Simulation summary

Compound, System, Functional, Remark, Result
gaseous MoOCl(OtBu), name: (tert-butoxo)chlorooxomolybdenum, ωB97X-D3(BJ), -, q_Hirshfeld(Mo) 0.73 e; q_Hirshfeld(terminal O on central Mo) -0.35 e; q_Hirshfeld(Cl) -0.27 e; OtBu Hirshfeld charge -0.11 e; Hirshfeld spin density on Mo 1.81; integrated spin density on the monoatomic O ligand of the central Mo (Hirshfeld partitioning) -0.02
InP, "Sn atom occupying an In lattice site, charge +1, no free-carrier scattering", r2SCAN + T-matrix and Boltzmann transport, this method missed its lab check on dopants that give free carriers; the defect's scattering is probably a little low, "kL (300 K, defect conc. 1e17 cm⁻³) 64.2 W m⁻¹ K⁻¹; phonon heat conductivity for 1 × 10¹⁸ defects per cubic centimetre at room temperature 64.1 W m⁻¹ K⁻¹; lattice thermal conductivity at room temperature for a defect concentration of 1 × 10¹⁹ cm⁻³ 62.6 W m⁻¹ K⁻¹; lattice heat conductivity for 1 × 10²⁰ defects per cubic centimetre at room temperature 52.7 W m⁻¹ K⁻¹; kL (300 K, defect conc. 1e21 cm⁻³) 29.3 W m⁻¹ K⁻¹"